Relaxed structures from a DFT study of the aqueous cleavage of the Si-P bond of SiH2(OH)-PH2 (a cluster model of phosphorus-doped silicon) by F⁻ with NH4⁺; 3 further explicit waters, its parts already together

They can include metastable forms and fragments. Learned potentials proposed many of the starting structures.

The reactants' complex (1 F, 15 H, 1 N, 4 O, 1 P and 1 Si atoms, singlet), relaxed in B3LYP-D4 in a continuum of water:
23
pbc="F F F"
O -1.698 0.241 -0.38
Si -2.255 0.404 -1.926
P -0.657 0.382 -3.532
F -0.354 -1.817 0.184
N 1.797 -0.484 -0.582
O 0.14 -1.531 2.721
O 0.784 1.107 3.021
O 0.504 1.858 0.369
H -0.343 1.422 0.133
H -3.214 -0.68 -2.265
H -2.945 1.714 -1.985
H -0.054 -0.822 -3.078
H 0.234 1.241 -2.832
H 2.653 -0.742 -0.08
H 1.495 0.478 -0.305
H -0.088 -1.674 1.76
H 1.971 -0.519 -1.59
H -0.659 -1.772 3.213
H 0.565 0.142 2.952
H -1.196 -0.611 -0.148
H 1.698 1.136 3.342
H 1.004 -1.136 -0.322
H 0.617 1.665 1.33

The products' complex (1 F, 15 H, 1 N, 4 O, 1 P and 1 Si atoms, singlet), relaxed in B3LYP-D4 in a continuum of water:
23
pbc="F F F"
O 0.014 1.116 0.666
Si -0.835 1.676 1.887
P -2.112 -1.893 0.776
F -0.545 0.805 3.253
N 1.6 -1.044 0.535
O 2.114 2.393 -0.422
O -0.791 0.557 -1.802
O 1 -1.466 -2.215
H 1.882 2.491 -1.357
H -0.47 3.063 2.282
H -2.305 1.568 1.703
H -1.189 -2.236 -0.246
H -3.005 -2.96 0.486
H 0.971 -0.197 0.69
H 1.302 -1.824 1.129
H 1.668 -1.165 -2.849
H 2.572 -0.809 0.754
H 1.321 1.952 -0.012
H 1.518 -1.316 -0.47
H -1.681 0.176 -1.756
H -0.557 0.782 -0.855
H -2.809 -0.941 -0.013
H 0.339 -0.727 -2.162

An intermediate (1 F, 15 H, 1 N, 4 O, 1 P and 1 Si atoms, singlet), relaxed in B3LYP-D4 in a continuum of water:
23
pbc="F F F"
O -1.93 0.58 1.622
Si -0.909 -0.877 1.395
P 1.06 0.211 1.836
F 0.106 -2.372 1.047
N -0.473 1.047 -2.227
O 1.403 -2.613 -1.261
O 2.031 0.055 -1.442
O -1.423 2.563 -0.083
H -1.96 0.908 2.533
H -1.348 -0.939 -0.023
H -1.594 -1.667 2.454
H 0.623 1.103 2.849
H 1.657 -0.732 2.71
H 0.482 0.679 -1.983
H -0.825 1.655 -1.443
H -0.429 1.588 -3.097
H -1.115 0.258 -2.356
H 2.157 -3.205 -1.123
H 0.933 -2.584 -0.392
H 1.875 -0.922 -1.419
H 2.005 0.313 -0.5
H -0.712 3.098 0.302
H -1.614 1.854 0.599

An intermediate (1 F, 15 H, 1 N, 4 O, 1 P and 1 Si atoms, singlet), relaxed in B3LYP-D4 in a continuum of water:
23
pbc="F F F"
O 0.413 -1.199 -1.043
Si 0.967 -2.222 -2.18
P 0.306 1.811 -1.457
F 2.583 -2.373 -2.034
N -0.921 0.449 2.199
O 1.518 -0.88 1.523
O -0.979 3.138 1.238
O -2.114 -1.167 0.166
H 0.404 -0.137 -1.257
H 0.739 -1.711 -3.546
H 0.416 -3.569 -1.949
H 1.623 2.172 -1.866
H -0.27 2.004 -2.746
H -1.519 -0.102 1.546
H 0.047 0.076 2.105
H -1.251 0.334 3.162
H -0.943 1.459 1.932
H 1.206 -1.046 0.606
H 2.321 -0.348 1.42
H -0.563 2.911 0.362
H -0.353 3.749 1.657
H -2.378 -2.054 0.454
H -1.253 -1.294 -0.29
